Crystal, Space group, Theory, Shear modulus [GPa], Young's modulus [GPa]
Ba2BiAlTe3Se2, Cmc21, r²SCAN, 15, 40
CsSnCl3, Pna21, r2SCAN+rVV10, 3, 10
Al2O6Se, "P321, no. 150", r²SCAN, 146, 359
CaLaPt, P4/mmm, r²SCAN, 21, 55
AsCaLiO4, "P31c, no. 159", r²SCAN, 39, 100
zirconium silicon telluride (ZrSiTe), "P4/nmm, no. 129", r2SCAN+D4, 40, 94
N4PbSiW, "P6_3, no. 173", r²SCAN, 40, 100
AsBaSnZn, "I4/mmm, no. 139", r2SCAN+rVV10, 27, 69